AuPS2 [Pm] (under biaxial strain of +1% in the (100) plane) was studied in HSE06+D3, where its calculated band gap E_g equals 1.49 eV.
Within HSE, RbKLi2Se2 [P4mm] (under biaxial strain of +3% in the (110) plane) is found to have a calculated band gap E_g of 3.10 eV.